Computed values

Formula	Symmetry	Case	Theory	Remark	Result
hexagonal CdS	-	Zn interstitial	DD-RSH-CAM	-	closest zinc–sulfur distance, charge state +2 2.29 Å; closest zinc–sulfur distance, charge state +1 2.48 Å; closest zinc–sulfur distance, charge state 0 2.71 Å
amorphous In-Ga-Zn oxide (In:Ga:Zn = 2:1:3)	-	Ga atom (bonded to 4 O; 2.76 Å from the defect) at an O vacancy (charge +2; the missing O was bonded to 2 In, 1 Ga and 1 Zn; nearest metals In at 2.4 Å, In at 2.5 Å, Zn at 2.6 Å, Ga at 2.8 Å and Zn at 2.9 Å)	LAK on r²SCAN geometries	such values missed their lab check; a learned potential made the glass	quadrupole interaction constant C_Q of the ⁷¹Ga nucleus 29.8 MHz
(110) face of bare molybdenum	-	ordered monolayer of the thiol C12H23F3S (R-SH → RS* + ½ H2, R = 12,12,12-trifluorododecyl), 4.09 molecules per nm², 2 per cell	rev-vdW-DF2	-	n(gauche) for the tail bonds 0 per cell; mean number of adsorbate–substrate bonds 3 per molecule; average S(molecule)–Mo(surface) bond distance 2.46 Å
wurtzite GaN	P63mc	vacancy of N, charge 0, spin 1/2, about Cs symmetry, nucleus: Ga with 4 N at 1.94 to 1.95 Å, 5.57 Å from the atom with the most spin, mean of 4 alike	DD-PBE0 on HSE06 geometries	the sign means little, as η is near 1	nuclear quadrupole coupling constant (NQCC) of gallium-69 -2.00 MHz
Re_Zr in free-standing monolayer 1T-ZrS2	-	-	HSE06	such sites, shapes and spins missed their lab check	net Bader charge of Re in the 0 charge state 1.41 e; total spin moment, charge state -1 2 μB; nearest-neighbor distance of the Re atom (to S) in the -1 charge state 2.46 Å; net Bader charge of Re in the -1 charge state 1.20 e; total spin moment, charge state -2 1 μB; nearest-neighbor distance of the Re atom (to S) in the -2 charge state 2.41 Å
CH3OH adsorbed on Si-terminated tetragonal MoSi2(112)	-	-	RPBE//rev-vdW-DF2	the same calculation in rev-vdW-DF2 missed its lab check	E_ads (negative if bound) -0.20 eV; formation energy referenced to gas-phase CH4, H2O and H2 1.09 eV
vacancy-compensated Ca-doped Pca2₁ ZrO2, Ca on 3.12% of cation sites and vacancies on 1.56% of O sites	-	(001) film at +2% biaxial strain, one quasi-random Zr31CaO63 cell, single domain, axis 1 the long one and 3 along the polarization as counted from fluorite	LDA	not checked against measurements	piezoelectric strain coefficient d33,f of a clamped thin film, normal to the film plane -6.42 pm/V
cubic Y2O3	Ia-3	Ir on Y's site, on the 8a site with 6 O neighbours at a mean 2.28 Å	DD-RSH-CAM	spin-orbit coupling matters here, and is left out; less sure for a partly filled d or f shell; the host's gap may be too wide	transition level ε(+3/+2) measured from the VBM 1.56 eV; transition level ε(+3/+2) measured down from the CBM 5.52 eV; transition level ε(+2/+1) measured from the VBM 2.47 eV; transition level ε(+2/+1) measured down from the CBM 4.61 eV; transition level ε(+1/0) measured from the VBM 3.44 eV; donor ionization energy (+1/0) 3.64 eV
Co solutes at the symmetric Σ11 (113)[1-10] tilt boundary in fcc Cu	-	substituting for Cu, 1.18 solute atoms per nm²	LDA + Landauer transport	the same calculation in r2SCAN missed its lab check on pure metals' clean boundaries; the solute hardly binds there; the solute's site lies off the boundary plane; the functionals differ widely on the added resistance; what a magnetic solute adds depends strongly on the functional; may not be converged	change in specific resistance relative to the clean grain boundary 0.091 fΩ m²; specific resistance (resistance × area) 0.154 fΩ m²; electron reflection coefficient R (mean) 14.9 %; G/A (Landauer) 0.9670 ×10¹⁵ S/m²
the reaction Mo((CH3)3CN)2(N(CH3)2)(NH)* → Mo((CH3)3CN)2(HN(CH3)2)N* on Mo/N-terminated β-Mo2N(001)	-	-	optB88-vdW//rev-vdW-DF2	this method puts whole depositions too far uphill; the program warned about an electronic state	reaction energy relative to isolated adsorbed species, without coadsorbate interactions 1.34 eV
amorphous InGaZnO_x (In/Ga/Zn molar ratio 1/2/1)	-	O atom (bonded to 3 Ga; 3.63 Å from the defect) at an O vacancy holding two H (charge 0; as two H on metals; the missing O was bonded to 1 Ga and 3 Zn; nearest metals Zn at 1.7 Å, Zn at 1.9 Å, Zn at 1.9 Å, Ga at 2.4 Å and In at 3.5 Å)	r²SCAN	such values missed their lab check; a learned potential made the glass; includes a lasting rearrangement of the glass	¹⁷O quadrupole coupling C_Q (eQV_zz/h) 5.47 MHz; EFG tensor asymmetry 0.40
amorphous organosilicate dielectric (SiCOH) with a CH2 bridge fraction of 0.25 (model composition Si32C16O48H32)	-	one CO molecule, at one cell's lowest site, centred 3.26 Å from the nearest atom of the undisturbed glass, closest contact O to H 3.07 Å, at rest	r²SCAN+rVV10	the glass is a bond-switching model	highest harmonic frequency of the guest (host atoms fixed) 2180 cm⁻¹; 2nd highest guest harmonic frequency in the frozen-host approximation 100 cm⁻¹; 3rd highest harmonic frequency from the guest-only partial Hessian 60 cm⁻¹; 4th highest harmonic vibrational wavenumber of the guest in the rigid glass 50 cm⁻¹; 5th highest harmonic vibrational wavenumber of the guest in the rigid glass 30 cm⁻¹